Computed values

compound & symmetry & case & method & remark & result & lab value \\
\hline
Nb1 Se8 Sn2 Ti1 & P3m1, No. 156 & (0001)-plane biaxial strain: -3%, cell clamped out of plane & vdW-DF-cx & - & electronic DOS in a window of about ±0.4 eV centered on the Fermi energy 0.322 states/eV per atom & - \\
Al5 Cu6 Ta1 & Cmmm, No. 65 & (001)-plane biaxial strain: +2.4%, cell clamped out of plane & r2SCAN & - & electronic DOS in a window of about ±0.4 eV centered on the Fermi energy 0.379 states/eV per atom; strain energy per atom 12.95 meV per atom; mean biaxial stress (tension positive) 6.095 GPa & - \\
Co4 Ge4 Ta3 & Immm, No. 71 & - & MS-PBEl & - & electronic DOS in a window of about ±0.4 eV centered on the Fermi energy 0.541 states/eV per atom & - \\
VNi2Si3 & Ibam & - & LDA & - & electronic DOS in a window of about ±0.4 eV centered on the Fermi energy 0.564 states/eV per atom & - \\
S6 Sn5 Te4 & P3m1, No. 156 & (0001)-plane biaxial strain: +1.6%, cell clamped out of plane & HSE06+D3(BJ) & - & electronic DOS in a window of about ±0.4 eV centered on the Fermi energy 0.126 states/eV per atom & - \\
Cr2 N1 Pt1 W1 & P4/mmm, No. 123 & - & r2SCAN & - & electronic DOS in a window of about ±0.4 eV centered on the Fermi energy 0.729 states/eV per atom; VRH shear modulus G 131.2 GPa; modulus of elasticity (Hill average) 332.3 GPa; maximum site-projected spin moment 2.135 μ_B; VRH Poisson's ratio 0.267; speed of sound (longitudinal, polycrystalline) 5.602 km/s & - \\
Mo1 Pt4 S6 Se4 & P3m1, No. 156 & - & OFR2 & - & electronic DOS in a window of about ±0.4 eV centered on the Fermi energy 0.247 states/eV per atom & - \\
Fe5GaIn2 & P4/mmm & - & PBEsol & - & electronic DOS in a window of about ±0.4 eV centered on the Fermi energy 0.935 states/eV per atom; spin polarisation in the vicinity of the Fermi level -47.67 %; maximum site-projected spin moment 2.689 μ_B & - \\
Fe3PtPdNi7 & Pmmm & +5.4% shear strain between [010] and [001] & r2SCAN & - & electronic DOS in a window of about ±0.4 eV centered on the Fermi energy 0.684 states/eV per atom; spin polarisation in the vicinity of the Fermi level -55.78 %; maximum site-projected spin moment 3.284 μ_B; strain energy per atom 14.55 meV per atom; σ_shear 7.265 GPa & - \\
Cu3Co4Ni5 & Pmm2 & at 20 GPa & PBEsol & - & electronic DOS in a window of about ±0.4 eV centered on the Fermi energy 1.246 states/eV per atom; spin polarisation in the vicinity of the Fermi level -58.30 %; maximum site-projected spin moment 1.605 μ_B & - \\
lithium iron(III) oxide & I4_1/amd, No. 141 & collinear uudd ordering & PBEsol & - & electronic DOS in a window of about ±0.4 eV centered on the Fermi energy 0.719 states/eV per atom; maximum site-projected spin moment 2.550 μ_B; energy relative to the FM-initialized state 19.95 meV per Fe atom & LiFeO2 (tetragonal, I41/amd): ordered moment 4.5 μB (for Fe, 77 K) \\
Ir1 Mo1 O6 Ru1 & P3m1, No. 156 & - & PBEsol & - & electronic DOS in a window of about ±0.4 eV centered on the Fermi energy 0.340 states/eV per atom; spin polarisation in the vicinity of the Fermi level -13.95 %; maximum site-projected spin moment 1.609 μ_B & - \\
B4 Cr1 Mo1 & P6/mmm, No. 191 & - & HSEsol & - & electronic DOS in a window of about ±0.4 eV centered on the Fermi energy 0.232 states/eV per atom; spin polarisation in the vicinity of the Fermi level 17.35 %; maximum site-projected spin moment 2.453 μ_B & - \\
Ag5SbO4Se & P4/nmm & - & LDA & - & electronic DOS in a window of about ±0.4 eV centered on the Fermi energy 0.129 states/eV per atom & - \\
Al10 Nb1 Ru2 Ta1 Ti2 & I4/mmm, No. 139 & - & LDA & - & electronic DOS in a window of about ±0.4 eV centered on the Fermi energy 0.654 states/eV per atom & - \\
BaPbTiNbO6 & I4/mmm & at 3 GPa & r2SCAN & - & electronic DOS in a window of about ±0.4 eV centered on the Fermi energy 0.232 states/eV per atom & - \\
Ti2Ir3Ru3 & P-3m1 & - & LDA & - & electronic DOS in a window of about ±0.4 eV centered on the Fermi energy 1.000 states/eV per atom & - \\
Hf2 Sn3 Te10 & P-3m1, No. 164 & - & r²SCAN+rVV10 & - & electronic DOS in a window of about ±0.4 eV centered on the Fermi energy 0.294 states/eV per atom & - \\
Mo2 Se8 Sn1 W1 & P3m1, No. 156 & with the lattice vectors of WMo2VSe8 & vdW-DF2 & - & electronic DOS in a window of about ±0.4 eV centered on the Fermi energy 0.279 states/eV per atom & - \\
O4 Pt1 Zn2 & Imma, No. 74 & Imma-ordered, unlike-pair fraction 62% & LDA & - & electronic DOS in a window of about ±0.4 eV centered on the Fermi energy 0.489 states/eV per atom; E − E(Cmmm ordering) 336.4 meV per atom & - \\
C3 Ge1 Si3 Sn1 & P3m1, No. 156 & - & r²SCAN+rVV10 & - & electronic DOS in a window of about ±0.4 eV centered on the Fermi energy 0.114 states/eV per atom & - \\
Fe1 Si5 & I4/mcm, No. 140 & biaxially strained by -3% in the (001) plane & HSE06 & - & electronic DOS in a window of about ±0.4 eV centered on the Fermi energy 0.348 states/eV per atom; strain energy per atom 26.79 meV per atom; mean biaxial stress (tension positive) -11.93 GPa & - \\
Ba3 Fe2 Se9 Sr1 & P3m1, No. 156 & at 3 GPa & PBEsol & not the ground state & electronic DOS in a window of about ±0.4 eV centered on the Fermi energy 0.711 states/eV per atom; maximum site-projected spin moment 2.388 μ_B & - \\
Al3 Ni1 Y1 & Pnma, No. 62 & uniaxially strained by +0.75% along [010] & LDA & - & electronic DOS in a window of about ±0.4 eV centered on the Fermi energy 0.453 states/eV per atom & - \\
ZrTiSi2 & Pmm2 & at 6 GPa & r2SCAN & - & electronic DOS in a window of about ±0.4 eV centered on the Fermi energy 0.503 states/eV per atom & - \\
Ge4 Pt1 & P3_121, No. 152 & - & r²SCAN+rVV10 & - & electronic DOS in a window of about ±0.4 eV centered on the Fermi energy 0.232 states/eV per atom & - \\
Fe1 Na1 P2 Ru1 & C2, No. 5 & - & r2SCAN & - & electronic DOS in a window of about ±0.4 eV centered on the Fermi energy 0.499 states/eV per atom; E − E(I-4m2 ordering) -14.91 meV per atom & - \\
Hf4 In5 Zn2 & P2/m, No. 10 & - & HISS & - & electronic DOS in a window of about ±0.4 eV centered on the Fermi energy 0.250 states/eV per atom & - \\
Bi2 Sn1 Zr3 & Cmcm, No. 63 & - & r2SCAN & - & electronic DOS in a window of about ±0.4 eV centered on the Fermi energy 0.740 states/eV per atom; VRH shear modulus G 41.11 GPa; modulus of elasticity (Hill average) 106.8 GPa; VRH Poisson's ratio 0.298; speed of sound (longitudinal, polycrystalline) 3.995 km/s; aggregate shear-wave velocity V_S 2.141 km/s & - \\
Pb1 Y1 Zn1 & P6_3/mmc, No. 194 & biaxially strained by -1.5% in the (11-20) plane & WC & - & electronic DOS in a window of about ±0.4 eV centered on the Fermi energy 0.202 states/eV per atom & - \\
Co1 Fe4 Ni15 & P4/mmm, No. 123 & uniaxially strained by -1% along [110] & HISS & - & electronic DOS in a window of about ±0.4 eV centered on the Fermi energy 0.170 states/eV per atom; spin polarisation in the vicinity of the Fermi level 7.11 %; maximum site-projected spin moment 3.589 μ_B & - \\
Fe2 Hf3 Ni1 & P4/mmm, No. 123 & - & HSE06 & - & electronic DOS in a window of about ±0.4 eV centered on the Fermi energy 0.502 states/eV per atom & - \\